Calculated properties

K4MnNp3Te8 (space group R-3m, rhombohedral) | r2SCAN+rVV10 | calculated whole band gap of the insulating spin: 2.08 eV
NaCu2TeCl8 (space group P-1, triclinic) | HSE06 | calculated band gap: 0.82 eV
Ba4SiAs4 (space group P42/nmc, tetragonal) | r2SCAN+rVV10 | mean Bader basin volume (Ba): 29.8 Å³ | mean Bader basin volume (Si): 14.0 Å³ | mean Bader basin volume (As): 40.7 Å³
Rb2TeI2Br4 (space group I4/m) | r2SCAN+rVV10 | electron mass (in the ab plane): 0.69 m_e | electron mass (along c): 0.36 m_e
Sc8C2N3 (space group C2/m, monoclinic) | r2SCAN | reflectance (450 nm): 30 % | reflectance (550 nm): 38 % | reflectance (633 nm): 40 % | reflectance (650 nm): 40 %
Ca2LaCu (space group P4mm) | r2SCAN | mean Bader basin volume (Ca): 27.3 Å³ | mean Bader basin volume (La): 41.4 Å³ | mean Bader basin volume (Cu): 33.8 Å³
Li2BeGeS4 (space group I-4, tetragonal) | HSE06 | calculated least direct gap: 4.20 eV | calculated band gap with spin-orbit coupling: 3.88 eV
PbTc2O3F6 (space group P-3m1, trigonal) | r2SCAN | nearest neighbours (Tc–O): 1.83 Å | nearest neighbours (Tc–F): 1.96 Å | nearest neighbours (Pb–F): 2.41 Å
Pb2Bi2S5 (space group P-3m1) | HSE06 | calculated band gap: 1.27 eV
PSe (space group P21/c, monoclinic) | r2SCAN+rVV10 | mean electron effective mass: 1.40 m_e
TlSrSCl (space group R3m, rhombohedral) | r2SCAN+rVV10 | formation energy: -1.84 eV/atom
YSc2S3 (space group Immm, orthorhombic) | r2SCAN | plasma frequency: 5.94 eV | rms Fermi velocity: 7.14 ×10⁵ m/s | resistivity times mean free path: 10.4 ×10⁻¹⁶ Ω m² | lowest plasma frequency: 5.31 eV | highest plasma frequency: 6.45 eV | resistivity times mean free path along best axis: 9.07 ×10⁻¹⁶ Ω m²
Ca3Ag2Zn (space group P4/mmm) | r2SCAN | reflectance (450 nm): 45 % | reflectance (550 nm): 57 % | reflectance (633 nm): 68 % | reflectance (650 nm): 68 %
La2Ni4AlSi (space group P-3m1) | r2SCAN | interband ε2 (3 eV): 11 | interband ε2 (5 eV): 6.9
Sr2CoHfO6 (space group Fm-3m, cubic) | r2SCAN+U | energy above hull: 41 meV/atom | density: 7.01 g/cm³ | formation energy with spin-orbit coupling: -2.803 eV/atom
Y4RuRh2 (space group I4/mmm) | r2SCAN | plasma frequency: 4.28 eV | rms Fermi velocity: 5.45 ×10⁵ m/s | resistivity times mean free path: 15.6 ×10⁻¹⁶ Ω m² | lowest plasma frequency: 4.08 eV | highest plasma frequency: 4.38 eV | resistivity times mean free path along best axis: 15.5 ×10⁻¹⁶ Ω m²
C10H10Cl2N2 (space group P-1, triclinic) | r2SCAN+rVV10 | formation energy: -0.09 eV/atom
TbFe6Ga6 (space group Immm, orthorhombic) | r2SCAN | nearest neighbours (Fe–Fe): 2.49 Å | nearest neighbours (Fe–Ga): 2.54 Å | nearest neighbours (Tb–Ga): 2.86 Å
La3Rh2Ga4 (space group C2/m) | r2SCAN | field gradient Vzz (Rh): 4.86 ×10²¹ V/m² | field gradient's asymmetry (Rh): 0.68
Sr2(BO3)Br (space group P-3m1) | r2SCAN | calculated band gap: 3.79 eV
Pt2GeSi2 (space group P21/m, monoclinic) | r2SCAN | permittivity at 633 nm (ε1): -1.7 | permittivity at 633 nm (ε2): 20
Ba2GaSn6 (space group Fm-3m) | r2SCAN | shear modulus: 10.3 GPa | Young's modulus: 27.7 GPa | Poisson ratio: 0.34 | density: 6.24 g/cm³ | hydrostatic bulk modulus: 29.6 GPa | universal anisotropy index: 2.4
Sr2RhPtAl4 (space group Amm2, orthorhombic) | r2SCAN (remark: metallic, and in good metals electrons carry most of the heat) | bulk over shear modulus: 1.65 | longitudinal sound speed: 4.56 km/s | transverse sound speed: 2.64 km/s | mean sound speed: 2.93 km/s | Debye temperature: 310 K | minimum lattice thermal conductivity: 0.69 W/(m K)
K3CuMg2F9 (space group C2/m) | HSE06 | sizes of the largest moments within atomic spheres (Cu): 0.84 μB